| Compound | Symmetry | Case | Functional | Remark | Result |
|---|---|---|---|---|---|
| ordered Zr0.25Ti0.75N | Cmmm, No. 65 | O-for-N substitution (ON) (next to 5 Ti and 1 Zr), 25% O substitution | r²SCAN | - | density of states within about 0.4 eV of the Fermi level 0.372 states/eV per atom |
| In4PAs3 | Pmn21 | - | HSE | - | computed band gap 0.53 eV |
| Pt3S4Te2 | C2/m | neutral Te vacancy, 27-atom cell | rVV10 | - | density of states within about 0.4 eV of the Fermi level 0.320 states/eV per atom |
| CsCaMnCl6 | C2, No. 5 | neutral interstitial Cl (Cl_{i}), 27-atom supercell, referenced to the pure elements | r²SCAN | - | formation energy -0.37 eV |
| Sr2Ni4AlGe3 | P-4m2, No. 115 | - | GGA-PBEsol | - | density of states within about 0.4 eV of the Fermi level 0.685 states/eV per atom |
| (100)-oriented Pd2CuAl surface | I4/mmm, No. 139 | 6.0 Å thick layer | vdW-DF2 | doubtful: it includes the strain energy of another functional's geometry | surface energy 1.09 J/m2 |
| Al4P2BiAs | I-4, No. 82 | - | GGA-PBEsol | doubtful | static dielectric constant 12.9 |
| (110)-oriented HfNH surface | F-43m, No. 216 | 5.2 Å thick layer | HSE | - | ionization potential 5.18 eV |
| Ca2Pt7GaP3 | I-4m2, No. 119 | neutral Pt monovacancy (VPt) (site 1 of 4), 26-atom supercell, referenced to the pure elements | HSE | doubtful: it includes the strain energy of another functional's geometry | formation energy 1.51 eV |
| (11-20)-oriented B4PAsSb2 surface | R3m, No. 160 | 3.5 Å thick layer | r2SCAN+SOC | doubtful: it includes the strain energy of another functional's geometry | surface energy 0.88 J/m2 |
| TiGeO4 | C2/m | (100) surface, 9.3 Å film | HSE12s | - | computed smallest direct gap 4.264 eV |
| ordered Sb2S0.5Te2.5 | - | neutral Sb-on-Te antisite (SbTe) (site 2 of 3) in a sheet, 40-atom simulation cell | DFT-LDA | - | work function 5.10 eV |
| Mg2ZrTiO6 | P21/c | - | rigid-ion Morse (force field) | - | volume 10.8 Å³/atom |
| Al2BP2As | I-4m2, No. 119 | - | r²SCAN | - | formation energy -0.35 eV/atom |
| TaIr2 | Cmmm, No. 65 | - | BLYP | - | density of states within about 0.2 eV of the Fermi level 0.501 states/eV per atom |
| Li2IrBr6 | P-31m | - | HSE06+D3(BJ) | doubtful | computed band gap 0.26 eV |